First-principles data

| crystal | method | remark | neutral-state formation energy, W-rich, relative to N₂ gas for N [eV] | neutral-state formation energy, S-rich, relative to N₂ gas for N [eV] |
|---|---|---|---|---|
| freestanding 2H-phase WS₂ monolayer with one S atom replaced by N under 2% in-plane biaxial tension | rev-vdW-DF2 | a lower bound, as the guest's own compounds aren't counted; not checked against measurements | 0.49 | 1.72 |